Computed values

Compound & Space group & Case & Theory & Result \\
\hline
ilmenite-type GeO$_3$Zn & R$\bar{3}$ & Zn-site Au (AuZn), site fraction 1/8 & PBEsol & total spin moment per cell 1 μB; maximum local spin moment 0.506 μB \\
Ge$_3$Ni$_2$Zr & I4/mmm & - & PET-OMat-S (machine-learned potential) & elastic stiffness coefficient c$_{44}$ 63.54 GPa; VRH Poisson's ratio 0.299; aggregate compressional wave velocity V$_P$ 5.277 km s⁻¹; S-wave velocity of the polycrystalline material 2.825 km s⁻¹; Debye temperature (elastic) 375.4 K \\
Al$_4$Fe$_3$ & I4/mmm & (100) slab, t$_{film}$ = 7.4 Å & MEAM (force field) & specific surface energy 1.68 J/m² \\
Mg$_8$SiSn$_3$ & - & thin film exposing the (111) face, slab thickness of about 12 Å & HSE06 & CBM depth below vacuum 2.85 eV \\